Simulation summary

With SevenNet-0 (machine-learned potential), we obtain for fcc Cu a polycrystalline shear modulus in the Voigt-Reuss-Hill approximation of 37.86 GPa, a Hill Young's modulus EH of 104.4 GPa, a second-order elastic constant C11 of 175.9 GPa, a second-order elastic constant C12 of 126.7 GPa, a second-order elastic constant C44 of 50.52 GPa and a Poisson's ratio (Voigt–Reuss–Hill average) of 0.378. In experiments on it, the shear modulus is 44 GPa (approximate value), the Young's modulus is 117 GPa (hard temper), the C11 is 166.1 GPa (fcc, single crystal, 298 K, adiabatic), the C12 is 121.4 GPa (A1, single crystal, 298 K, adiabatic), the C44 is 75 GPa (single crystal, 300 K) and the Poisson's ratio is 0.34 (isotropic).